First-principles data

HSE12s gives neutral interstitial Sr (Sr(i)) in Ag2Al7CaSr2 (space group C2/m, No. 12) (36-atom cell) a DOS within ~0.4 eV of E_F of 0.333 states/eV per atom. r²SCAN predicts that a neutral Al-site vacancy (V(Al)) (4-fold site) in Al4CoIr2La (space group R-3m, No. 166) (32-atom cell) has an average outward displacement of the defect's nearest neighbors of -0.032 Å and a maximum host-atom displacement Δr_max of 0.148 Å.